First-principles data

Calculations on rorisite (CaClF) [P4/nmm] with r²SCAN+rVV10 yield a net magnetic moment of 0.00 μB per atom.

Calculations on Li2MgCdAs2 [P-4m2, No. 115] with r²SCANh yield a formation energy of -0.76 eV per atom.

Calculations on NiVSe [Pnma, No. 62] with PBE yield a calculated band gap of 0.00 eV.

In the lab, BaTa2O6 (hexagonal, P6/mmm) shows a density of 7.65 g/cm³ (experimental density). In the lab, BaTa2O6 (tetragonal, P4/mbm) shows a band gap of 3.8 eV. With PBE0, we obtain for BaTa2O6 [P-31m] a calculated least direct gap of 6.90 eV and a density of 7.01 g/cm³.

Calculations on NaTl2ScF6 [Fm-3m, No. 225] with r²SCAN yield a calculated band gap of 4.97 eV.

Calculations on TiBe2Ga [Fm-3m, No. 225] with r²SCAN yield a bulk modulus of 115 GPa.

With HSEsol, we obtain for KAcSiS4 [P21/m, No. 11] a volume of 26.4 Å³ per atom.

In experiments on MgS (Fm-3m), the density is 2.68 g/cm³ (pycnometry). With r²SCANh, we obtain for MgS (magnesium sulfide) [Pm-3n, No. 223] a calculated least direct gap of 4.14 eV, a density of 1.68 g/cm³ and an energy above competing phases of 126 meV/atom.

With r²SCAN, we obtain for V3Ni3Pt4Be2 [I-4m2, No. 119] a largest atomic moment of 1.37 μB, a magnetisation of 0.00 T, a size of the spin polarisation at Fermi level of 0.0 % and a lead of parallel spins over the best other order of -42.5 meV per magnetic atom.

With PBE, we obtain for NiNbF6 [R-3, No. 148] a largest atomic moment of 1.33 μB, a magnetisation of 0.10 T, a size of the spin polarisation at Fermi level of 100 % and a lead of parallel spins over the best other order of 35 meV per magnetic atom.

Calculations on MnRhO4 [Cmmm, No. 65] with r²SCAN yield a density of 6.26 g/cm³, a cohesive energy of 4.78 eV/atom and a states at Fermi level of 0.335 per eV per atom.

Calculations on Cu2MnO4 [Pmmn, No. 59] with r²SCAN yield a largest atomic moment of 2.52 μB, a magnetisation of 0.00 T and a lead of parallel spins over the best other order of -23 meV per magnetic atom.

With r²SCAN+U, we obtain for CaY2V2O8 [P-421m, No. 113] a density of 4.43 g/cm³.

With r²SCAN, we obtain for ScNi3B [Pm-3m] a density of 6.59 g/cm³, an energy above competing phases of 114 meV/atom, a cohesive energy of 5.24 eV/atom and a states at Fermi level of 0.73 per eV per atom.

With r²SCAN, we obtain for Ni2Ga3 [P-3m1, No. 164] a net magnetic moment of 0.00 μB per atom.

With r²SCAN, we obtain for CaLuScO4 [Pmc21, No. 26] a net magnetic moment of 0.00 μB per atom.